We ran TM on a substitutional C impurity at the N site in zinc hafnium nitride ZnHfN$_{2}$ (#122) (1 in 16) and found that its net spin moment of the cell is 0.999 μB and its largest spin moment on one atom is 0.282 μB.

When intermetallic Rh$_{2}$Pt$_{7}$ (#162) is calculated with DFT-r2SCAN, the density of states within about 0.2 eV of the Fermi level is 1.824 states/eV per atom.

We ran DFT-PBEsol on a (100)-oriented surface of cobalt titanium sulfide CoTi$_{2}$S$_{4}$ (#12) (16.4 Å film) and found that its density of states within about 0.2 eV of the Fermi level is 0.714 states/eV per atom, its spin polarisation near the Fermi level is 19.93 % and its largest spin moment on one atom is 0.367 μB.

When the indium telluride In$_{3}$Te (#123) is calculated with SevenNet-l3i5 (machine-learned potential), the formation energy is -0.1 eV per atom.